First-principles data

Compound	Space group	Theory	Long-wavelength birefringence in the independent-particle approximation	Independent-particle refractive index in the long-wavelength limit	experimental value
CdCl2	R-3m, No. 166	r²SCAN+rVV10 with independent particles and HSE06's gap, at long wavelengths	0.040	1.85	refractive index = 1.85 (at 589 nm, middle principal value)
La2TiO3S2	Cm	r²SCAN with independent particles and G0W0's gap, at long wavelengths	0.113	2.23	-